Calculated properties

Task: estimate the DFT (PBEsol) result for Cr3Pd2 (space group I4/mmm).
Answer: C33 283.8 GPa, C44 89.99 GPa, Voigt-Reuss-Hill Poisson ratio ν_VRH 0.341, polycrystalline longitudinal sound velocity 5.974 km/s, aggregate shear-wave velocity V_S 2.933 km/s and Debye characteristic temperature from elastic data 421.1 K